Calculated properties

Sn3ZnRb (Cmcm), (110) surface plane
functional: r²SCAN
work function: 3.39 eV